Calculations on bis(ethylcyclopentadienyl)ruthenium adsorbed on a full inhibitor layer of butanoic acid (bound by nPrCOOH → C4H7O2* + ½ H2; 5.6 per nm²) on clean TiN(100) (1.78 nm² periodic slab model) with transition-state theory on optB88-vdW//r²SCAN+rVV10 (remark: not checked against measurements; with estimated vibrations) yield a log10 of the rate coefficient for molecular desorption in s⁻¹ at 150 °C of 10.1, a log10 of the rate coefficient for molecular desorption in s⁻¹ at 250 °C of 11.6 and a log10 of the rate coefficient for molecular desorption in s⁻¹ at 350 °C of 12.7. Calculations on tetrakis(dimethylamido)hafnium adsorbed on a full inhibitor layer of 1,2,4-triazole (bound by triazole + OH* → C2H2N3* + H2O; 4.2 per nm²), less one molecule per cell, on amorphous HfO<sub>2</sub> surface with an OH density of 6.7 nm⁻² (1.19 nm² periodic slab model) with transition-state theory on ωB97M-V//r²SCAN+rVV10 (remark: not checked against measurements; one patch of a glass that a learned potential made; with estimated vibrations) yield a log10 of the rate coefficient for molecular desorption in s⁻¹ at 150 °C of 9.5 and a log10 of the rate coefficient for molecular desorption in s⁻¹ at 250 °C of 12.4. With transition-state theory on rev-vdW-DF2//r²SCAN+rVV10, we obtain for H2 adsorbed on a full inhibitor layer of dichlorodimethylsilane (bound by SiMe2Cl2 + H* → SiC2H6Cl* + HCl; 2.8 per nm²) on amorphous SiO<sub>2</sub> surface with an OH density of 4.1 nm⁻² (1.45 nm² periodic slab model) (remark: r2SCAN+rVV10 missed its lab check on layers' densities and losses; one patch of a glass that a learned potential made; the slab has a lower form) a log10 of the rate coefficient for molecular desorption in s⁻¹ at 150 °C of 12.8, a log10 of the rate coefficient for molecular desorption in s⁻¹ at 250 °C of 12.8, a log10 of the rate coefficient for molecular desorption in s⁻¹ at 350 °C of 12.8 and a log10 of the rate coefficient for molecular desorption in s⁻¹ at 450 °C of 12.7. Calculations on tris(tert-butoxy)(hydroxy)silane adsorbed on a full inhibitor layer of butanethiol (bound by BuSH → C4H9S* + ½ H2; 5.7 per nm²), less one molecule per cell, on clean Ru(0001) (1.57 nm² periodic slab model) with transition-state theory on r²SCAN+rVV10 (remark: not checked against measurements; with estimated vibrations) yield a log10 of the rate coefficient for molecular desorption in s⁻¹ at 150 °C of 12.3. Calculations on TiBr4 adsorbed on a full inhibitor layer of butanethiol (bound by BuSH → C4H9S* + ½ H2; 6.1 per nm²) on clean Cu(111) (1.48 nm² periodic slab model) with transition-state theory on r²SCAN+rVV10 (remark: not checked against measurements; with estimated vibrations) yield a log10 of the rate coefficient for molecular desorption in s⁻¹ at 250 °C of 12.7. Calculations on H2 adsorbed on a full inhibitor layer of C6H6 (bound by C6H6 → C6H5* + ½ H2; 2.7 per nm²) on clean W(110) (1.48 nm² periodic slab model) with transition-state theory on optB88-vdW//r²SCAN+rVV10 (remark: r2SCAN+rVV10 missed its lab check on layers' densities and losses) yield a log10 of the rate coefficient for molecular desorption in s⁻¹ at 150 °C of 12.9, a log10 of the rate coefficient for molecular desorption in s⁻¹ at 250 °C of 13.0, a log10 of the rate coefficient for molecular desorption in s⁻¹ at 350 °C of 13.0 and a log10 of the rate coefficient for molecular desorption in s⁻¹ at 450 °C of 12.9.